Simulation summary

We ran r2SCAN meta-GGA on Th$_2$TiO$_6$ (C2/c, #15) and found that its theoretical band-gap energy is 4.12 eV.
We ran r2SCAN meta-GGA on SrLaMgSbO$_6$ (Pc, #7) and found that its theoretical band-gap energy is 4.43 eV.
We ran HSE06 hybrid DFT on MgNiP$_2$S$_6$ (P2$_1$, #4) and found that its theoretical band-gap energy is 2.88 eV.
When La$_4$Zn$_3$O$_9$ (Pnma, #62) is calculated with r2SCAN meta-GGA, the theoretical band-gap energy is 2.27 eV.